First-principles data

| formula | symmetry | system | theory | remark | result |
|---|---|---|---|---|---|
| α-cristobalite SiO2(101) with 4.9 single silanols per nm² | - | reaction O-Sb(NMe2)2* + H2S → O-Sb(NMe2)(SH)* + HNMe2 (co-reactant's ligand exchange; following O-H* + Sb(NMe2)3 → O-Sb(NMe2)2* + HNMe2; the grafted Sb is bonded to one O of the surface), 1.63 nm² cell | r2SCAN+rVV10 | not checked against measurements | adsorption energy before reaction (negative if bound) -0.45 eV; reaction energy from separated reactants to separated products -0.40 eV; ΔE_rxn from the separated reactants to the adsorbed products, prior to desorption -0.88 eV; desorption energy of the gaseous product 0.47 eV |
| interfacial P at coincident Ir(111)/TiN(001) | - | one solute atom per 1.02 nm², matched at 16:11 surface cells, rotated by 4.3°, TiN strained by 3.6% and 0.3% | DFT-r2SCAN | not checked against measurements; an idealized interface, with no sites tried inside the TiN | solute binding energy at the most stable site relative to a substitutional site in bulk Ir, negative if bound -1.36 eV |
| pristine rutile SnO2(110) after adsorption of 7.0 HF/nm² | - | 1.29 nm² cell | r2SCAN+rVV10 | sensitive to the slab's thickness | mean net atomic charge (Bader) of added H with 1 O neighbours 0.67 e; mean H-O bond distance for added H coordinated to 1 O 0.991 angstrom |
| beta-Si3N4 | P63/m | B on Si's site next to Ti on Si's site, in its lowest form at each charge | DD-r2SCAN | the pair may not be bound; not checked against measurements | defect relaxation volume in charge state -2 at EF = E_VBM 3.0 Å³; relaxation volume for q = -2, EF at the CBM -1.5 Å³ |
| monoclinic HfO2(001) film with TaN(001) top and bottom electrodes | - | O atom (bonded to 2 Hf at 1.90 to 1.95 Å with an angle of 140°; 2.5 Å from the defect's centre; 2.7 Å into the monoclinic HfO2(001) from the electrode's outer plane) at an O vacancy (1.9 Å into the monoclinic HfO2(001) from the electrode's outer plane) in a stack | PBEsol ΔSCF on r2SCAN geometries | atoms' shifts narrowly missed their lab check; one small model of the interface; the stack has a lower, rebuilt form; atoms move off their sites; the shift's zero is unsure by a few tenths of an eV | O 1s binding energy shift referenced to the average in defect-free monoclinic HfO2(001) at 3–5.5 Å from the metal -1.04 eV; initial-state part of the O 1s XPS chemical shift, measured from the mean line position 3–5.5 Å away from the metal in (001)-oriented monoclinic HfO2 with the defect absent -0.84 eV; screening part of the O 1s XPS chemical shift, measured from the mean line position 3–5.5 Å away from the metal in (001)-oriented monoclinic HfO2 with the defect absent -0.20 eV |
| amorphous Si4O5N2 | - | reaction Si-N + HCl → Si-Cl + H-N of one molecule with one Si-N bond, at one 1.84 Å bond picked for a low product, with the attacked Si bonded to 3 O and 1 N, and the leaving N to 3 Si at angles of 110° and 142° to the bond | r2SCAN+rVV10 | a learned potential made the glass | ZPVE contribution to the reactant-complex energy (w.r.t. the infinitely separated molecule and glass) 0.09 eV; zero-point vibrational energy (ZPVE) correction to the saddle-point energy relative to the free molecule and the gas-free glass 0.05 eV; reaction-energy zero-point correction ΔZPE (free gas and pristine glass as reference) 0.19 eV |
| non-crystalline ZnSnO3 | - | reaction Zn-O + H2O → Zn-OH + H-O of one molecule with one Zn-O bond, at one 1.99 Å bond picked as typical, with the attacked Zn bonded to 4 O, and the leaving O to 4 Zn at angles of 90°, 109° and 113° to the bond | PBE0-D3(BJ) on r2SCAN+rVV10 geometries | a learned potential made the glass; the search may have missed a lower form | calculated band gap Eg of the simulation cell (Γ point, product) 2.84 eV |
| In-Ga-Zn oxide (amorphous, 1:2:1 metal atomic ratio) | - | 36 Ga atoms, defect-free, quenched sample 5 | r2SCAN with semicore states | such values missed their lab check; a learned potential made the glass | avg. ⁷¹Ga QCC magnitude (C_Q, all sites) 18.7 MHz; site-averaged magnitude of the ⁷¹Ga NMR quadrupolar coupling C_Q (27 sites with 4 O in the first coordination shell) 19.4 MHz; site-averaged magnitude of the ⁷¹Ga NMR quadrupolar coupling C_Q (9 sites with 5 O in the first coordination shell) 16.5 MHz |
| initially clean Ru(10-10) after adsorption of 4.4 H atoms per nm² | - | reaction 1/2 H2(g) → H(surface), 0.92 nm² cell | rev-vdW-DF2//r2SCAN+rVV10 | r2SCAN+rVV10 missed its lab check; its electronic state is in doubt; r2SCAN+rVV10's magnetism here may be an artefact | integral reaction energy at this coverage, averaged from zero coverage -0.56 eV; coverage-averaged reaction energy, 2.2 nm⁻² → this coverage -0.57 eV |
| hydroxylated α-Al2O3(1-102) (4.1 terminal OH/nm², 4.1 bridging OH/nm²) | - | surface Al atom (bonded to 5 O, and to N of the adsorbate; 1.6 Å below the adsorbate-free surface's top heavy atom) beside intact adsorbed pyridine, coverage 0.82 per nm² | r2SCAN on r2SCAN+rVV10 geometries | - | Bader charge on Al in the ground state 2.50 e; Bader charge of Al with the core hole (hole charge included) 2.92 e |
| polar orthorhombic (Pca21) HfO2 with Y on 12.5% of the cation sites and compensating vacancies on 3.12% of the O sites, with the dopants filling adjacent cation planes in turn, normal to the polar phase's b axis | - | stress-free, Hf28Y4O62 cell, single domain, axis 1 the long one and 3 along the polarization as counted from fluorite | r2SCAN+rVV10 | - | piezoelectric tensor component e33 at fixed internal coordinates 0.49 C/m2; e33 − e33^(0), with e33^(0) the clamped-ion term -1.54 C/m2; elastic constant C33 without internal-strain relaxation 435 GPa |
| cubic zinc-blende GaN with 25% of the cations substituted by Mg and 25% by Sn | - | stress-free, one quasi-random Ga24Mg12Sn12N48 cell | HSE06 on r2SCAN+rVV10 geometries | this method missed its lab check | calculated energy band gap (counting any defect levels) 1.68 eV |